## FeMnZrP2 [I-4m2]
PBEsol results
density of states within about 0.4 eV of the Fermi energy: 0.661 states/eV per atom

## Ca3Sr2Ba [P4/mmm], neutral Ba vacancy, calculated in a cell of 24 atoms
r2SCAN+SOC results
density of states within about 0.4 eV of the Fermi energy: 1.402 states/eV per atom

## IrAg2NiAl4 [Fmm2]
HSE06 results
density of states within about 0.4 eV of the Fermi energy: 0.204 states/eV per atom

## AlPtNb6 [Pm-3]
r2SCAN results
density of states within about 0.4 eV of the Fermi energy: 1.133 states/eV per atom